Computed values

Q: What does HSE give for In2SeS [P2/m] (remark: doubtful)?
A: The m_e* is 0.30 m₀.

Q: What does r²SCAN give for orthorhombic InAl2P2Sb [Imm2]?
A: The m_e* is 0.18 m₀.

Task: estimate the DFT-LDA result for trigonal InAl3P2Sb2 [P3m1] (remark: doubtful: the gap is so narrow that the bands may be inverted).
Answer: m_e* 0.20 m₀

Q: What does HSE06+D3 give for a sheet of orthorhombic ScTeI [Pmmn] (3 layers) (remark: doubtful)?
A: The m_e* is 0.46 m₀.

Task: estimate the HSE06+D3 result for a sheet of γ-InSe (1 layer).
Answer: m_e* 0.19 m₀

Task: estimate the r2SCAN+D3(BJ) result for a sheet of monoclinic BiSeI [P2_1/m] (2 layers).
Answer: m_e* 0.22 m₀

Task: estimate the r²SCAN result for monoclinic Cs2SrSnGeSe4 [Cm].
Answer: m_e* 0.43 m₀

Q: What does r²SCAN give for hexagonal Zn3SeTe2 [P6_3mc]?
A: The m_e* is 0.14 m₀.

Task: estimate the r²SCAN result for monoclinic Li3AsSSe3 [Cm] (remark: doubtful: the cell isn't fully relaxed).
Answer: m_e* 0.95 m₀

Q: What does GGA-PBEsol give for monoclinic CsRhS2 [C2/m] (remark: doubtful)?
A: The m_e* is 0.36 m₀.

Task: estimate the optB88-vdW result for trigonal CdHg2ZnS4 [P3m1] (remark: doubtful: the gap is so narrow that the bands may be inverted).
Answer: m_e* 0.04 m₀

Task: estimate the r2SCAN+D4 result for triclinic Bi3Sb3S2Te7 [P1].
Answer: m_e* 0.23 m₀

Task: estimate the r2SCAN+D3(BJ)+SOC result for rhombohedral CdZn4S2Te3 [R3m].
Answer: m_e* 0.15 m₀

Task: estimate the r²SCAN result for rhombohedral Lu3TeSe2H3 [R32].
Answer: m_e* 0.25 m₀

Q: What does GGA-PBEsol give for tetragonal LaBiO4 [I4_1/a]?
A: The m_e* is 0.41 m₀.

Q: What does r2SCAN+D4+SOC give for a sheet of InTe [R-3m] (2 layers) (remark: doubtful)?
A: The m_e* is 0.32 m₀.